crystal, system, theory, remark, result
clean W(110), "surface W atom (bonded to 10 W, and to C and O of the adsorbate; 0.1 Å above the adsorbate-free surface's top heavy atom; one of 3 alike) beside the adsorbed product of the step Ru(dmbd)(CO)3 → Ru(dmbd)(CO)2* + CO* (dmbd = 2,3-dimethylbutadiene), adsorbed at an areal density of 0.88/nm²", r²SCAN ΔSCF on r²SCAN+rVV10 geometries, "its lab check passed, but had no case like this; the product may have lower forms", "E_B(W 4f7/2) (E_F = 0, calibrated to one experimental line) 31.33 eV; W 4f7/2 chemical shift referenced to the substrate's own W 4f7/2 line -0.06 eV; initial-state contribution to the W 4f7/2 core-level shift relative to the substrate peak 0.07 eV; W 4f7/2 core-level shift from the substrate line (final-state part only) -0.13 eV"
W(110)/a-HfO2/W(110), W atom (bonded to 2 O at 2.10 to 2.33 Å and 8 W at 2.70 to 3.29 Å; in the electrode's outer plane) in a stack, LAK ΔSCF on r²SCAN geometries, "atoms' shifts narrowly missed their lab check; one small model of the interface; the stack has a lower, rebuilt form", "E_B(W 4f7/2) relative to E_F, calibrated to one measured peak 31.58 eV; relative W 4f binding energy (mean line inside the electrode set to zero) 0.42 eV"